Calculated properties

Nb3Te4 (space group C2/m, #12); r²SCAN; total magnetic moment per atom 0.00 μB/atom
Al2Pd9Y (space group P4/mmm, #123); r²SCAN; abs. cross section per particle volume (small sphere in water, 400–700 nm) 14 μm²/μm³; abs. cross section per particle volume (small sphere in water, 700–1350 nm) 5.1 μm²/μm³
In11MgBa (space group C2/m, #12); r²SCAN; elastic stiffness constant C11 52.2 GPa; elastic stiffness constant C12 32.3 GPa; elastic stiffness constant C13 33.7 GPa; elastic stiffness constant C22 60.3 GPa; elastic stiffness constant C23 32.4 GPa; elastic stiffness constant C33 43.6 GPa
YZrFe6B4 (space group Pmmm); r²SCAN; volume per atom 11.1 Å³/atom
Rh6BaSi4 (space group P-6m2, #187); r²SCAN; mean net atomic charge of Ba from Bader analysis 1.17 e; mean net atomic charge of Rh from Bader analysis -0.59 e; mean net atomic charge of Si from Bader analysis 0.60 e
Fe2TlRbCl8 (space group C2/m, #12); r²SCAN+U+rVV10; effective mass of electrons at an angle of 15° to the normal of the (100) plane 34 m_0
InAu3Sb2 (space group I4/mmm, #139); r²SCAN; free-carrier plasma energy without interband screening 7.42 eV; lowest principal unscreened plasma frequency 3.64 eV; first (lowest) plasmon energy 10.08 eV; −Re(ε)/Im(ε) at a wavelength of 633 nm 1.1; total solar absorptance of an opaque surface 19 %; luminous transmittance of a 10 nm thick film 14 %
LiNaCsAs (space group P2_1/m, #11); r²SCAN+rVV10; m_e* (DOS) 0.20 m_0; N_c at room temperature 2.3e+18 cm⁻³; energy distance from the lowest conduction band to the next 0.62 eV; valence-band hole effective mass 0.85 m_0; valence-band density-of-states effective mass 2.6 m_0; hole effective density of states (Nv) at room temperature 1e+20 cm⁻³
In2ScSr (space group Pmma, #51); r²SCAN; free-carrier plasma energy without interband screening 3.58 eV; lowest principal unscreened plasma frequency 3.11 eV; first (lowest) plasmon energy 11.47 eV; total solar absorptance of an opaque surface 44 %; luminous transmittance of a 10 nm thick film 24 %; hyperbolic bandwidth 0.00 eV
Cu15Mn2Sr2 (space group R-3m, #166); r²SCAN; total magnetic moment per atom 0.00 μB/atom
C10H18CdN4O8 (space group C2/m); r²SCAN+rVV10; bulk modulus divided by modulus of rigidity 2.85; longitudinal sound velocity 4.24 km/s; shear-wave speed c_s 2.07 km/s; Debye sound velocity v_D 2.33 km/s; T_D 336 K; minimum lattice thermal conductivity 1.1 W m⁻¹ K⁻¹
bromophenylboronic acid (space group P-1, #2); r²SCAN+rVV10; elastic stiffness constant C44 9.4 GPa; elastic stiffness constant C55 6.6 GPa; elastic stiffness constant C66 7.3 GPa; elastic stiffness constant C14 1.5 GPa; elastic stiffness constant C15 3.3 GPa; elastic stiffness constant C16 -0.5 GPa
MoTl2F5 (space group C2/c, #15); r²SCAN+U; 6s orbital population per Tl atom (occupied states) 1.8; VBM-referenced center of mass of the occupied Tl 6s partial DOS -3.20 eV; 6p orbital population per Tl atom (occupied states) 0.5; VBM-referenced center of mass of the occupied Tl 6p partial DOS -4.22 eV; 4d orbital population per Mo atom (occupied states) 3.9; VBM-referenced center of mass of the occupied Mo 4d partial DOS -2.49 eV
Pt2RhMn (space group P4/mmm, #123); r²SCAN; plasma energy ħω_p 5.01 eV; Fermi velocity v_F (rms) 4.31 ×10⁵ m/s; figure of merit ρ_0λ 9.38 ×10⁻¹⁶ Ω m²; minimum unscreened plasma frequency 4.41 eV; maximum plasma frequency 5.29 eV; ρλ product along the best axis 8.69 ×10⁻¹⁶ Ω m²
Rh2CoLa8 (space group C2/m, #12); r²SCAN; total magnetic moment per atom 0.06 μB/atom
AgFeO2 (space group C2/c); r²SCAN+U shifted to the HSE06 gap; static refractive index n(0) 2.47; high-frequency dielectric constant 6.08; RI at 589 nm 2.69; long-wavelength birefringence 0.119; Δn(589 nm) 0.161; direct-transition absorption onset at α = 1 × 10⁴ cm⁻¹ 2.48 eV